[PBEsol on HSE06 geometries] ordered Hf₀.₅Zr₀.₅O₂ (Pc), Si-C pair (Si_Hf–C_O), polar orthorhombic phase, Hf and Zr in alternate (001) planes, charge -1, spin 1/2, on the O site with 2 Hf and 2 Zr at a mean 2.19 Å, about C1 symmetry, nucleus: O with 1 Si at 1.68 Å and 2 Zr at 2.07 to 2.27 Å, 2.64 Å from the atom with the most spin (remark: this charge is never the stable one): isotropic ¹⁷O hyperfine coupling a = -11.2 MHz, axial ¹⁷O hyperfine coupling b (A∥ = a + 2b) = -5.52 MHz, quadrupole coupling eQVzz/h of ¹⁷O = 2.75 MHz, net spin on the atom (in its Voronoi cell) = 0.037 electrons
[DD-PBE0 on HSE06 geometries] rutile GeO₂ (P4₂/mnm), Fe on the Ge site, charge 0, spin 1, about D2h symmetry, nucleus: O with 3 Ge at 1.87 to 1.91 Å, 3.45 Å from the atom with the most spin, mean of 4 alike: isotropic ¹⁷O hyperfine coupling a = -1.04 MHz, axial ¹⁷O hyperfine coupling b (A∥ = a + 2b) = -0.38 MHz, quadrupole coupling eQVzz/h of ¹⁷O = 7.95 MHz, net spin on the atom (in its Voronoi cell) = 0.001 electrons
[hybrid DFT (HSE06)] m-HfO₂, Y-Y pair (Y_Hf–Y_Hf), charge -1, spin 1/2, about C1 symmetry, nucleus: O with 2 Hf at 2.00 to 2.09 Å and 1 Y at 2.17 Å, 2.82 Å from the atom with the most spin (remark: a lower, rearranged state exists): isotropic ¹⁷O hyperfine coupling a = -5.17 MHz, axial ¹⁷O hyperfine coupling b (A∥ = a + 2b) = -4.73 MHz, quadrupole coupling eQVzz/h of ¹⁷O = 1.34 MHz, field-gradient asymmetry η = 0.18, net spin on the atom (in its Voronoi cell) = 0.026 electrons, net s spin on the atom (in its PAW sphere) = 0.001 electrons
[hybrid DFT (HSE06)] corundum (Al₂O₃), vacancy-Hf pair (V_Al–Hf_Al), charge +2, spin 2, about C1 symmetry, nucleus: O with 3 Al at 1.90 to 2.05 Å, 2.84 Å from the atom with the most spin (remark: the ground state is unsure): isotropic ¹⁷O hyperfine coupling a = -13.6 MHz, axial ¹⁷O hyperfine coupling b (A∥ = a + 2b) = -30.6 MHz, quadrupole coupling eQVzz/h of ¹⁷O = -12.9 MHz, field-gradient asymmetry η = 0.15, net spin on the atom (in its Voronoi cell) = 0.808 electrons, net s spin on the atom (in its PAW sphere) = 0.013 electrons
[PBEsol on HSE06 geometries] monoclinic ZrO₂ (P2₁/c), Hg on the Zr site, charge -1, spin 1/2, about C1 symmetry, nucleus: O with 2 Zr at 2.08 to 2.11 Å and 1 Hg at 2.20 Å, with the most spin (remark: this charge is never the stable one): isotropic ¹⁷O hyperfine coupling a = -33.9 MHz, axial ¹⁷O hyperfine coupling b (A∥ = a + 2b) = -43.7 MHz, quadrupole coupling eQVzz/h of ¹⁷O = -6.16 MHz, net spin on the atom (in its Voronoi cell) = 0.280 electrons
[hybrid DFT (HSE06)] cubic Y₂O₃ (Ia3̄), Cl on the O site, charge -1, spin 1, about C1 symmetry, nucleus: O with 4 Y at 2.23 to 2.28 Å, 6.76 Å from the atom with the most spin: isotropic ¹⁷O hyperfine coupling a = -8.19 MHz, axial ¹⁷O hyperfine coupling b (A∥ = a + 2b) = -1.86 MHz, quadrupole coupling eQVzz/h of ¹⁷O = -0.80 MHz, field-gradient asymmetry η = 0.79, net spin on the atom (in its Voronoi cell) = 0.068 electrons, net s spin on the atom (in its PAW sphere) = 0.002 electrons
[DD-PBE0 on HSE06 geometries] rutile TiO₂, Ga-Ga pair (Ga_Ti–Ga_Ti), charge -1, spin 1/2, about C2 symmetry, nucleus: O with 2 Ga at 2.04 Å and 1 Ti at 2.16 Å, with the most spin (remark: this charge is never the stable one): isotropic ¹⁷O hyperfine coupling a = -42.7 MHz, axial ¹⁷O hyperfine coupling b (A∥ = a + 2b) = -123 MHz, quadrupole coupling eQVzz/h of ¹⁷O = -12.4 MHz, net spin on the atom (in its Voronoi cell) = 0.830 electrons
[PBEsol on HSE06 geometries] MgO (Fm3̄m), Nb on the Mg site, charge +2, spin 1/2, about D4h symmetry, nucleus: O with 6 Mg at 2.05 to 2.12 Å, 4.7 Å from the atom with the most spin, mean of 8 alike: isotropic ¹⁷O hyperfine coupling a = -0.99 MHz, axial ¹⁷O hyperfine coupling b (A∥ = a + 2b) = -0.28 MHz, quadrupole coupling eQVzz/h of ¹⁷O = -0.08 MHz, net spin on the atom (in its Voronoi cell) = 0.001 electrons